DFT results

[r2SCAN with HSE06 band edges] burnt lime, Li(i) defect: charge-state transition level (+1/0) referenced to the VBM = 5.27 eV, charge-state transition level (+1/0) under the CBM = 0.04 eV
[r²SCAN] alpha-zirconium monosilicide [Pnma], dilute-limit Sb incorporation (remark: it replaces Si): ΔH_soln (at solute saturation) = 1.23 eV, volume change = 10.3 Å³ per solute atom
[r²SCAN] rutile germanium(IV) oxide [P42/mnm], Sb(Ge)-V(Ge) associate: metastable charge-state transition level (-1/-2) referenced to the VBM = 0.63 eV
[r²SCAN] CoInS3Ti [P21/m], (10-2) surface plane, terminated by S (out of TiS), with Ti (out of TiS) and InS beneath, from the bulk band edges: valence band maximum below the vacuum level = 5.1 eV
[r2SCAN with HSE06 band edges] BFMg2O3 [Pnma], Si(B) defect, in the growth that favours it most: charge-state +1 formation energy (EF at the VB maximum) = -1.17 eV, charge-state 0 formation energy (EF at the VB maximum) = 2.36 eV, charge-state -1 formation energy (EF at the VB maximum) = 6.40 eV
[HSE] Rb2Se3 [Cmc21], (010) surface plane, Se-terminated, with 2 Se beneath, from the bulk band edges: valence band maximum below the vacuum level = 5.2 eV
[r²SCAN] ordered Mg0.25Zn0.75 [R-3m], (10-11) surface plane, terminated by a half layer of Mg, with Zn beneath: direction-averaged surface stress (tensile positive) = 1.9 N/m
[r2SCAN with HSE06 band edges] P3Sr [C2/m], Si(P) defect, site 4i at 0.42 0 0.13, in the growth that favours it most: formation energy for EF in the middle of the band gap = 0.83 eV
[HSE] Bi2O6Se [Ccce], (110) surface plane, O-terminated, with Bi beneath, from the bulk band edges: E_vac − E_CBM = 3.8 eV
[HSE] MgS, Schottky pair, rock-salt (remark: not checked against measurements): formation energy E_f with isolated, fully charged constituents = 3.83 eV
[r²SCAN] Ag2CaF8Ir [P2/m], (001) surface plane, terminated by a half layer of Ag, with F beneath: electron work function = 5.5 eV
[r²SCAN] Ag2F6La [C2/m], (001) surface plane, Ag-terminated, with F beneath: E_surf = 0.3 J/m²
[r²SCAN] half-Heusler MgPdSb [F-43m], (100) surface, ending in half a plane of Pd over MgSb: electron work function = 4.3 eV
[HSE] ordered Hg0.5Cd0.5O [C2/m], (11-1) surface plane, O-terminated, with HgCd beneath, from the bulk band edges: valence band maximum below the vacuum level = 6.2 eV
[r²SCAN] Mn2B3 [Cmcm], (010) surface, ending in Mn over B: outward displacement of the outermost Mn atoms relative to the slab centre = 0.01 angstrom
[r²SCAN] gamma-trigermanium tetranitride [Fd-3m], (100) surface plane, terminated by a half layer of Ge, with Ge2N4 beneath, from the bulk band edges: valence band maximum below the vacuum level = 6.5 eV